Computed values

Compound & Case & Theory & Remark & Result \\
\hline
Si(001) surface covered with SiO2 & Si dangling bond (backed by three Si, a model of the Pb1 centre) near the interface, 0.6 Å into the Si from interface 2, total charge 0, reaction: Si-H + HF → Si-F + H2 & HISS & one path at one site in one model; not checked against measurements & Ea (forward) 1.76 eV \\
Si(001) surface covered with Si2N2O & Si dangling bond (backed by three Si, a centre of the Pb family) near the interface, 0.8 Å into the Si from interface 1, total charge 0, reaction: Si• + H2 → Si-H + H & RPBE & one path at one site in one model; the released atom ends up bonded, not free; an end point may not be fully relaxed; more than one step, with one saddle converged; the path dips below its start; the same calculation in HSE06 missed its lab check & Ea (forward) 1.03 eV \\
near-interfacial V_O in model 2 of an amorphous SiO2/InGaZnO4 bilayer, both layers amorphous & 1.2 Å into the amorphous InGaZnO4 from interface 1, total charge +2, reaction: H in the O vacancy + H on a nearby anion → the vacancy + H2 & HISS & one path at one site in one model; the reactants have a lower arrangement; not checked against measurements & Ea (forward) 1.06 eV; EFS − EIS 0.87 eV \\
V_N defect in the interface region of Si3N4 on Si(001) & 0.1 Å into the Si from interface 1, total charge +1, reaction: among the atoms of the N vacancy + H2, a step that breaks H-H and forms Si-H and Si-H & HSE06 hybrid DFT & one path at one site in one model; a more direct path may be much lower; not checked against measurements & Ea (forward) 0.33 eV; reverse energy barrier 2.29 eV \\
As_2O≡Ga• centre near the interface of Al2O3 on cation-terminated In0.5Ga0.5As(001) & 0.5 Å into the In0.5Ga0.5As from interface 2, the lower cation-terminated (001) face of In0.5Ga0.5As against Al2O3, total charge 0, reaction: Ga• + HCl → Ga-Cl + H & RPBE & one path at one site in one model; the dangling bond's spin starts on another atom; the released atom ends up bonded, not free; not checked against measurements & Ea (forward) 0.10 eV \\
Si dangling bond with two Ge back bonds and one Si back bond near the interface between a HfO2/SiO2 stack and Si0.75Ge0.25(001) strained to the Si lattice constant & 0.6 Å into the Si0.75Ge0.25 from interface 4, the lower (001) face of Si0.75Ge0.25 against SiO2, total charge 0, reaction: Si-H + H′2 → Si-H′ + HH′ & r2SCAN+rVV10 & one path at one site in one model; the same calculation in HSE06 missed its lab check & Ea (forward) 2.71 eV; reverse energy barrier 2.71 eV; EFS − EIS 0.00 eV \\
near-interface Si dangling bond with three O neighbours in SiO2 on the polar 4H-SiC surfaces & 4.6 Å into the amorphous SiO2 from interface 1, the Si face, (0001), of 4H-SiC against SiO2, total charge 0, reaction: Si• + HCl → Si-Cl + H & r2SCAN+rVV10 & one path at one site in one model; not checked against measurements & Ea (forward) 0.40 eV; reverse energy barrier 0.60 eV; EFS − EIS -0.20 eV \\
N vacancy near the interface of Si3N4 on the polar faces of Al0.25Ga0.75N & 1.4 Å into the amorphous Si3N4 from interface 2, the N face, (000-1), of Al0.25Ga0.75N against Si3N4, total charge +2, reaction: H in the N vacancy → the vacancy + H on a nearby anion & HISS & one path at one site in one model; not checked against measurements & Ea (forward) 1.45 eV; reverse energy barrier 2.92 eV; EFS − EIS -1.47 eV \\
In dangling bond (backed by two As and two O) near the interface of Al2O3 on In-terminated InAs(001) & 1.0 Å into the InAs from interface 1, the upper cation-terminated (001) face of InAs against Al2O3, total charge 0, reaction: In• + H2 → In-H + H & LC-ωPBE & one path at one site in one model; the released atom ends up bonded, not free; may include a change elsewhere in the stack; a carrier stays in the bands, so the reacting atoms have another charge; not checked against measurements & Ea (forward) 1.54 eV; reverse energy barrier 1.38 eV; EFS − EIS 0.16 eV \\
near-interface Ge dangling bond with two Si and one Ge back-bonds at SiO2 on strain-relaxed Si0.5Ge0.5(001) & 0.9 Å into the Si0.5Ge0.5 from interface 1, total charge +1, reaction: Ge-H + H on an anion → bare Ge + H2 & HSE06 hybrid DFT & one path at one site in one model; the reactants have a lower arrangement; this method missed its lab check & Ea (forward) 0.66 eV; EFS − EIS 0.15 eV \\
a Si dangling bond (backed by three O) near the interface of SiO2 on Si0.75Ge0.25(001) strained to Si & 3.6 Å into the amorphous SiO2 from interface 2, total charge 0, reaction: Si-H + HCl → Si-Cl + H2 & RPBE & one path at one site in one model; not checked against measurements & Ea (forward) 1.46 eV; reverse energy barrier 1.86 eV; EFS − EIS -0.40 eV \\
oxygen vacancy near the a-HfO2/a-In3GaZn2O8 interface & 1.4 Å into the amorphous HfO2 from interface 2, total charge 0, reaction: the O vacancy + H2 → 2 H on its cations & r2SCAN+rVV10 & one path at one site in one model; the H2 is bound to the site; the start is hardly a minimum; not checked against measurements & Ea (forward) 0.02 eV; EFS − EIS -1.23 eV \\